Q: What does rev-vdW-DF2 give for an ordered monolayer of the amine C4H11N (R-NH2 → RNH2*, R = butyl) on bare W(110) surface (grafting density 3.54 molecules/nm², 1 per simulation cell) (remark: not checked against measurements)?
A: The grafting energy per molecule from the vapour onto the ungrafted surface (favourable when negative) is -1.47 eV, the reaction energy per unit area relative to the uncoated surface and gas-phase molecules (negative = favorable) is -5.2 eV/nm² and the work function Φ of the uncoated substrate is 5.06 eV.

Task: estimate the rev-vdW-DF2 result for an ordered monolayer of the phosphonic acid C18H39O3P (R-PO(OH)2 → RPO3* + H2, R = octadecyl) on bare Cu(111) (4.55 molecules per nm², 1 per cell) (remark: not checked against measurements).
Answer: grafting energy per molecule from the vapour onto the ungrafted surface (favourable when negative) -2.07 eV, reaction energy per unit area relative to the uncoated surface and gas-phase molecules (negative = favorable) -9.4 eV/nm² and work function Φ of the uncoated substrate 5.08 eV

Task: estimate the r2SCAN+rVV10 on rev-vdW-DF2 geometries result for an ordered monolayer of the carboxylic acid C13H26O2 (R-COOH → RCOO* + H*, R = dodecyl, H* on a surface anion) on adsorbate-free α-Al2O3(0001) (grafting density 2.56 molecules/nm², 1 per simulation cell) (remark: not checked against measurements).
Answer: grafting energy per molecule from the vapour onto the ungrafted surface (favourable when negative) -3.13 eV

Task: estimate the r2SCAN+rVV10 on rev-vdW-DF2 geometries result for an ordered monolayer of the thiol C8H18S (R-SH → RS* + H*, R = octyl, H* on a surface anion) on bare monoclinic HfO2(-111) (4.58 molecules per nm², 2 per cell) (remark: not checked against measurements; protons moved, so the layer isn't quite the equation's product).
Answer: grafting energy per molecule from the vapour onto the ungrafted surface (favourable when negative) -1.90 eV